[DFT-PBEsol] silicon (001) (clean, 2x1 reconstruction), band of the bend of CH bonded to three Si (mixed with the scissor of AsH2 bonded to Si; 3 modes per cell) at the reacting site after the step AsH3(g) → AsH2* + H* (at the two atoms of one dimer (bare Si and bare C)), 2.4 nm² cell (remark: the product may have lower forms): harmonic wavenumber (intensity-weighted mean) = 911 cm-1
[DFT-PBEsol] clean Rh(111), band of the in-plane vibration of H bonded to three Rh (the lower in wavenumber of 2 such; one mode per cell) at the reacting site after the step N2H4 → NHNH2* + H* (N2H4 dissociates at a bond to H), 1.0 nm² cell (remark: such values missed their lab check in r2SCAN+rVV10; the product may have lower forms): harmonic wavenumber = 792 cm-1
[rev-vdW-DF2] α-quartz SiO2(10-10) with 7.6 vicinal silanols per nm², band of the bend of OH bonded to Si (the lower in wavenumber of 2 such; one mode per cell) at the reacting site after the step O-H* + HfCl4 → O-HfCl3* + HCl, 1.3 nm² cell (remark: such values missed their lab check in r2SCAN+rVV10; the product may have lower forms): harmonic wavenumber = 1021 cm-1
[rev-vdW-DF2] a-InGaZnO4 (6.9 OH/nm²), band of the Ti-O stretch of O bonded to Ga and Ti (one mode per cell) at the reacting site after the step O-H* + TiCl4 → O-TiCl3* + HCl, 1.2 nm² cell (remark: such values missed their lab check in r2SCAN+rVV10; one small patch, and a learned potential made the glass; the product may have lower forms): harmonic wavenumber = 837 cm-1
[rev-vdW-DF2] clean (0001) facet of hexagonal La2O3, band of the Mo-Cl stretch of Cl bonded to Mo (mixed with the La-O stretch of O bonded to La and Mo; one mode per cell) at the reacting site after the step MoO2Cl2 → MoO2Cl* + Cl*, 1.2 nm² cell (remark: such values missed their lab check in r2SCAN+rVV10; the product may have lower forms): harmonic wavenumber = 381 cm-1
[HSE06 at r²SCAN's lattice] cubic Y2O3 (Ia-3), Ge on Y's site next to interstitial H, charge +2, C1 symmetry, local vibrational mode: the 3rd highest of 3 found about its light atoms, a bend or wag of H across its bond to O: harmonic wavenumber = 931 cm-1
[DFT-r2SCAN] GaN (gallium(III) nitride), sulfur–iron complex (S(N)–Fe(Ga)), charge 0, Cs symmetry, local vibrational mode: the 2nd highest of 3, in a phonon gap (remark: its lab check passed, but had no case like this): harmonic wavenumber = 406 cm-1, harmonic wavenumber (³⁴S in place of ³²S at the defect's S) = 397 cm-1
[PBEsol at r²SCAN's lattice] ferroelectric orthorhombic hafnium dioxide, strontium–silicon complex (Sr(Hf)–Si(Hf)), charge -2, C1 symmetry, local vibrational mode: the 3rd highest of 3, mainly a stretch of O-Si (remark: its lab check passed, but had no case like this; may lie within the host's longitudinal optical band): harmonic wavenumber = 791 cm-1
[r²SCAN+rVV10] AlN(10-10), with one NH2 on each top Al and one H on each top N, band of the scissor of NH2 bonded to Al (mixed with the scissor of NH2 bonded to Hf; 4 modes per cell) at the reacting site before the step N-H* + N-Hf(NH2)3* → (N)2Hf(NH2)2* + NH3 (earlier: HfCl4 binds at N-H and loses Cl as HCl, then NH3 replaces the grafted group's Cl with NH2, releasing HCl (three times)), 0.9 nm² cell: harmonic wavenumber (intensity-weighted mean) = 1563 cm-1, harmonic wavenumber with D in place of H = 1158 cm-1
[DFT-PBEsol] bare Ru(0001), band of the antisymmetric N-H stretch of NH2 bonded to two Ru (one mode per cell) at the reacting site before the step NH2* → NH* + H* (earlier: NH2 is adsorbed alone), 1.0 nm² cell (remark: such values missed their lab check in r2SCAN+rVV10): harmonic wavenumber = 3408 cm-1
[HSE06 at r²SCAN's lattice] alpha-aluminium oxide, nitrogen–magnesium complex (N(O)–Mg(Al)), charge +2, C1 symmetry, local vibrational mode: the only one (remark: its lab check passed, but had no case like this; may lie within the host's longitudinal optical band): harmonic wavenumber = 977 cm-1
[DFT-PBEsol] diamond-cubic Ge (Fd-3m), C on Ge's site next to interstitial F, at the measured lattice, charge +1, Cs symmetry, local vibrational mode: the 3rd highest of 4, mainly a stretch of Ge-F: harmonic wavenumber (64-site cell, one k-point) = 465 cm-1